Calculated properties

With r2SCAN, we obtain for tetragonal intermetallic Ti$_2$CoNi (P4/mmm, no. 123) an abs(C$_Q$) for Co of 1.09 MHz, a highest ν$_{NQR}$(Co) of 0.233 MHz, a Ni-site V$_{zz}$ of -0.74 ×10²¹ V/m², a Ni-site field-gradient asymmetry parameter of 0.00, an abs(C$_Q$) for Ni of 2.89 MHz and a highest ν$_{NQR}$(Ni) of 1.44 MHz.
Calculations on orthorhombic gallium aluminum sulfide GaAlS$_3$ (Pnma, no. 62) with r2SCAN yield an abs(C$_Q$) for Al of 2.19 MHz and a highest ν$_{NQR}$(Al) of 0.623 MHz.
Calculations on orthorhombic intermetallic Ba$_2$Ag$_5$In$_4$ (Fmmm, no. 69) with r2SCAN yield an abs(C$_Q$) for In of 224 MHz and a highest ν$_{NQR}$(In) of 37.3 MHz.
With r2SCAN+rVV10, we obtain for triclinic C$_6$H$_{12}$Li$_2$O$_{12}$S$_2$ (P$\bar{1}$, no. 2) an abs(C$_Q$) for S of 2.47 MHz and a highest ν$_{NQR}$(S) of 1.25 MHz.
Calculations on triclinic barium calcium rhenium oxide Ba$_2$CaReO$_6$ (P$\bar{1}$, no. 2) with r2SCAN yield an abs(C$_Q$) for Ca of 0.058 MHz, a highest ν$_{NQR}$(Ca) of 0.012 MHz, a Re-site V$_{zz}$ of -21.0 ×10²¹ V/m², a Re-site field-gradient asymmetry parameter of 0.02, an abs(C$_Q$) for Re of 984 MHz and a highest ν$_{NQR}$(Re) of 295 MHz.
Calculations on orthorhombic lanthanum rhodium platinum boride La$_2$Rh$_4$PtB$_4$ (Fmmm, no. 69) with r2SCAN yield an abs(C$_Q$) for B of 0.471 MHz and a highest ν$_{NQR}$(B) of 0.239 MHz.
With r2SCAN, we obtain for hexagonal calcium nickel germanide CaNi$_3$Ge$_2$ (P6/mmm, no. 191) an abs(C$_Q$) for Ni of 10.1 MHz, a highest ν$_{NQR}$(Ni) of 5.03 MHz, a Ge-site V$_{zz}$ of -11.1 ×10²¹ V/m², a Ge-site field-gradient asymmetry parameter of 0.00, an abs(C$_Q$) for Ge of 52.5 MHz and a highest ν$_{NQR}$(Ge) of 8.75 MHz.
With r2SCAN, we obtain for tetragonal intermetallic CrCoRu$_2$ (P4/mmm, no. 123) an abs(C$_Q$) for Co of 24.5 MHz, a highest ν$_{NQR}$(Co) of 5.25 MHz, a Ru-site V$_{zz}$ of 3.04 ×10²¹ V/m², a Ru-site field-gradient asymmetry parameter of 0.41, an abs(C$_Q$) for Ru of 33.8 MHz and a highest ν$_{NQR}$(Ru) of 9.83 MHz.
Calculations on Ba2HoReO6 (Fm-3m) with r2SCAN yield an abs(C$_Q$) for O of 1.38 MHz and a highest ν$_{NQR}$(O) of 0.412 MHz.
Calculations on tetragonal BiInSbO$_6$ (P4$_2$nm, no. 102) with r2SCAN yield an abs(C$_Q$) for In of 127 MHz, a highest ν$_{NQR}$(In) of 21.1 MHz, a Sb-site V$_{zz}$ of 5.85 ×10²¹ V/m², a Sb-site field-gradient asymmetry parameter of 0.69, an abs(C$_Q$) for Sb of 76.8 MHz and a highest ν$_{NQR}$(Sb) of 21.4 MHz.
With r2SCAN, we obtain for orthorhombic hafnium titanium nitride HfTiN (Cmmm, no. 65) an abs(C$_Q$) for Ti of 30.2 MHz and a highest ν$_{NQR}$(Ti) of 6.25 MHz.
With r2SCAN+rVV10, we obtain for orthorhombic ordered In$_{0.5}$Al$_{0.5}$Cl$_2$ (Pnma, no. 62) an abs(C$_Q$) for Al of 1.16 MHz and a highest ν$_{NQR}$(Al) of 0.348 MHz.
Calculations on trigonal potassium sodium uranium bromide KNaUBr$_6$ (P$\bar{3}$1c, no. 163) with r2SCAN+U yield an abs(C$_Q$) for Na of 0.183 MHz, a highest ν$_{NQR}$(Na) of 0.092 MHz, a Br-site V$_{zz}$ of 9.43 ×10²¹ V/m², a Br-site field-gradient asymmetry parameter of 0.51, an abs(C$_Q$) for Br of 70.4 MHz and a highest ν$_{NQR}$(Br) of 36.7 MHz.
With r2SCAN+rVV10, we obtain for rhombohedral potassium sodium magnesium chloride K$_3$NaMgCl$_6$ (R$\bar{3}$c, no. 167) an abs(C$_Q$) for Na of 1.47 MHz, a highest ν$_{NQR}$(Na) of 0.734 MHz, a Mg-site V$_{zz}$ of -0.139 ×10²¹ V/m², a Mg-site field-gradient asymmetry parameter of 0.00, an abs(C$_Q$) for Mg of 0.669 MHz and a highest ν$_{NQR}$(Mg) of 0.201 MHz.
With r2SCAN+rVV10, we obtain for Pd3VTe4 (R3m) an abs(C$_Q$) for V of 4.53 MHz and a highest ν$_{NQR}$(V) of 0.970 MHz.
Calculations on tetragonal strontium gold zinc germanide Sr$_2$Au$_3$ZnGe$_4$ (P$\bar{4}$m2, no. 115) with r2SCAN yield an abs(C$_Q$) for Zn of 7.90 MHz and a highest ν$_{NQR}$(Zn) of 2.37 MHz.
With r2SCAN, we obtain for rhombohedral barium calcium bismuth oxide BaCaBi$_4$O$_8$ (R3m, no. 160) an abs(C$_Q$) for Ca of 2.10 MHz and a highest ν$_{NQR}$(Ca) of 0.451 MHz.
With r2SCAN+rVV10, we obtain for monoclinic chromium tantalum sulfide CrTaS$_4$ (P2/m, no. 10) an abs(C$_Q$) for Ta of 1043 MHz and a highest ν$_{NQR}$(Ta) of 205 MHz.
Calculations on HfPt5Ge (P4/mmm) with r2SCAN yield an abs(C$_Q$) for Ge of 11.6 MHz and a highest ν$_{NQR}$(Ge) of 1.93 MHz.
With r2SCAN, we obtain for rhombohedral ThZnPN (R$\bar{3}$m, no. 166) an abs(C$_Q$) for N of 0.163 MHz and a highest ν$_{NQR}$(N) of 0.122 MHz.
With r2SCAN, we obtain for BiCo2GaS6 (P21/m) an abs(C$_Q$) for Ga of 23.0 MHz and a highest ν$_{NQR}$(Ga) of 12.3 MHz.
With r2SCAN, we obtain for trigonal Li$_2$BaMg(PO$_4$)$_2$ (P$\bar{3}$, no. 147) an abs(C$_Q$) for Ba of 17.5 MHz, a highest ν$_{NQR}$(Ba) of 8.76 MHz, a Mg-site V$_{zz}$ of -0.11 ×10²¹ V/m², a Mg-site field-gradient asymmetry parameter of 0.00, an abs(C$_Q$) for Mg of 0.531 MHz and a highest ν$_{NQR}$(Mg) of 0.159 MHz.
With r2SCAN+rVV10, we obtain for monoclinic cesium potassium tungsten sulfide CsKWS$_4$ (P2$_1$/m, no. 11) an abs(C$_Q$) for K of 1.91 MHz, a highest ν$_{NQR}$(K) of 1.09 MHz, a W-site V$_{zz}$ of -2.46 ×10²¹ V/m² and a W-site field-gradient asymmetry parameter of 0.51.
With r2SCAN, we obtain for tetragonal intermetallic LaAg$_6$Zn$_2$ (P4/mmm, no. 123) an abs(C$_Q$) for Zn of 5.70 MHz and a highest ν$_{NQR}$(Zn) of 1.71 MHz.